Simulation summary

- PtNi [Pm-3m]: SevenNet-l3i5 (machine-learned potential) (remark: doubtful: the cell is unstable against strain in DFT) c11 160.6 GPa, c12 215.4 GPa, c44 133.1 GPa
- TiSn2GeS4Se4 [C2]: r²SCAN average of the 4 shortest interatomic distances from the Ti site 2.338 Å
- SnGe3Te4 [Cm], -1.5% biaxial strain in the (001) plane: PBEsol (remark: doubtful: this method may have relaxed the cell to another structure than the given one) strain energy per atom 1.282 meV per atom, average in-plane stress (σxx + σyy)/2 (tensile > 0) -0.544 GPa
- rock salt vanadium carbide [Fm-3m]: optB86b-vdW bulk elastic modulus 316 GPa
- AlZnScO4 [R3m]: rigid-ion Morse (force field) mean atomic volume 10.7 Å3/atom
- AuK2F4 [C2/m], started as C2/m: PBE mean atomic volume 18.5 Å3/atom
- zinc oxide (ZnO) [F-43m], +1.8% shear strain between [001] and [110]: PBE+D4+U harmonic mean of the directional hole effective masses 0.565 m0, strain energy per atom 0.843 meV per atom, shearing stress 1.354 GPa [experimental value: unstrained ZnO (P63mc): hole mass 0.59 m_e (overall value)]
- Pb2SeCTe5 [P3m1]: rVV10 (remark: doubtful: the result may have an error that comes from the set-up or the analysis) mean radius of the first coordination shell around the lead site 3.227 Å
- cadmium sulfide (CdS) [Fm-3m], on the lattice of MnS: PET-OMat-S (machine-learned potential) polycrystalline longitudinal sound velocity 6.252 km s⁻¹, polycrystalline transverse sound velocity 2.310 km s⁻¹, Debye temperature from elastic wave velocities 313.9 K [experimental value: unstrained CdS (P63mc): longitudinal speed of sound 4.47 km/s; unstrained CdS (hexagonal, P63mc): Debye temperature 215 K; unstrained CdS (hexagonal, class 6mm, P63mc): transverse speed of sound 1800 m/s, or 1.8 km/s (piezoelectrically stiffened shear mode v4D)]
- Mg4STe3 [P-4m2], +1.5% biaxial strain in the (001) plane: PBE lowest q = 0 optical phonon frequency ν_opt (minus sign if imaginary) 47.22 1/cm
- Mg3CdS2Se2 [Cmm2]: LDA (VWN) theoretical band-gap energy 1.99 eV
- AlGa5P3As3 [Pmm2], -1% uniaxial strain along [001]: HSE06@PBE theoretical band-gap energy 1.90 eV